Computed values

Na5WSbSe8 (151) (#43); r2SCAN+rVV10; surface energy per unit area: 0.3 J/m²
MoC (#69), no spin; r2SCAN meta-GGA; calculated energy band gap: 0.0 eV; vs observed: MoC (NaCl type, Fm-3m): band gap 0 eV (a metal, no gap)
GeSi2C3 (#36); HSE06 hybrid DFT; calculated direct band gap: 3.23 eV; calculated energy gap including spin-orbit interaction: 3.23 eV
Nb3Te2I6 (#156); r2SCAN+D4; shear modulus of elasticity: 14 GPa; modulus of elasticity: 36 GPa
CaZr20Nb6N27 (#12), Vac_{N} (q = 0); r2SCAN meta-GGA; change in net spin moment caused by a single vacancy: 0.00 μ_B
Cs2TiTe3 (311) (#63); r2SCAN+rVV10; surface energy per unit area: 0.2 J/m²
Ca2LuSbO6 (#14); r2SCAN meta-GGA; atomic volume: 13 Å³/atom
Pt4AgSn5 (#63), H_{i}; r2SCAN meta-GGA; binding energy for single-H insertion: -0.80 eV; volume occupied by a single inserted H atom: 4.3 Å³; change in total magnetization of the cell upon insertion of one H atom: 0.00 μ_B
B2 SnTe; r2SCAN+rVV10; D_calc: 7.14 g cm⁻³; formation energy with respect to competing phases: 286 meV/atom; energy of cohesion: 2.98 eV atom⁻¹; N(E_F): 0.70 per eV per atom; vs observed: SnTe (Fm-3m): cohesive energy 568 kJ/mol (heats of formation); SnTe (rock salt, Fm-3m): density 6.44 g/cm³ (300 K)
Li3PO4 (#215); r2SCAN meta-GGA; magnetic moment: 0.0 μB/atom
GaMoTe2Se (R3m); HSE06 hybrid DFT; calculated direct band gap: 1.24 eV; calculated energy gap including spin-orbit interaction: 0.96 eV
Mg2ZnO3 (#139); r2SCAN meta-GGA; D_calc: 4.75 g cm⁻³; formation energy with respect to competing phases: 32 meV/atom; energy of cohesion: 4.73 eV atom⁻¹
Pa3Zr2N5 (10-110) (#166); r2SCAN meta-GGA (remark: on (1 0 −1 10), with the saddle 0.29 eV below the gas); r2SCAN activation energy for N2 dissociation from the gas phase: 0.00 eV
HgAl16Sn7O32 (#6); r2SCANh; calculated energy gap including spin-orbit interaction: 2.47 eV; D_calc: 4.21 g cm⁻³; formation energy with respect to competing phases: 145 meV/atom
Cu2HgGa (001) (#129); r2SCAN meta-GGA; WF: 4.5 eV
La3MnSi5 (P-62m); r2SCAN meta-GGA; bulk elastic modulus: 86 GPa
Rb2ZrTi2O7 (001) (#11); r2SCAN meta-GGA; surface energy per unit area: 0.2 J/m²
ZnGa2SnP4 (I-4); r2SCAN meta-GGA; atomic volume: 21 Å³/atom
W4CoNiB4 (#47); r2SCAN meta-GGA; enthalpy of formation: -0.4 eV atom⁻¹
Ta2W9As (P4/nmm); PBEsol, for its lowest face; surface formation energy per unit area: 0.52 J/m²; workfunction ϕ: 4.42 eV
BaZnO2 (#152), Vac_{O} (q = 0), O-rich; HSE06 hybrid DFT; E_form: 4.5 eV
Ca7Ge2S6 (#166); r2SCAN meta-GGA; atomic volume: 23 Å³/atom
KBa7Sb3Te3 (R3); HSE06 hybrid DFT; calculated energy band gap: 1.8 eV
BaPr2Lu2O7 (#36); r2SCAN+rVV10; average electron effective mass: 1.93 m_e